Calculated properties

When a neutral Sr vacancy (9-fold site) in Sr2As [I4/mmm] (30-atom cell) is calculated with HSE06, the theoretical energy separation between the highest filled and lowest empty states is 0.000 eV and the maximum atom-resolved spin moment is 0.061 μB.
We ran PET-MAD-S 1.6 (machine-learned potential) on Ga5InP6 [Pmm2, no. 25] and found that its G_Hill is 45.88 GPa, its Young's modulus (Voigt–Reuss–Hill average) is 114.5 GPa, its Poisson's ratio (Voigt–Reuss–Hill average) is 0.248 and its Vickers hardness (empirical model) is 6.928 GPa.
We ran BEEF-vdW on germanium at the indium position in Cu2InRh [P4/mmm, no. 123] (site fraction 1/8) and found that its DOS within ~0.4 eV of EF is 0.283 states/eV per atom.
We ran r2SCAN on manganese at the copper position in Al6CuIr [P4/mmm, no. 123] (site fraction 1/4) and found that its a-axis lattice constant is 3.867 Å, its c lattice constant is 7.731 Å, its ⟨dNN⟩ (dopant site, 12-fold coordination) is 2.749 Å and its volume change per atom is -0.232 %.